DFT results

compound	symmetry	theory	Eg (HSE06) [eV]
In7S48SbSc24	R3, no. 146	HSE	1.83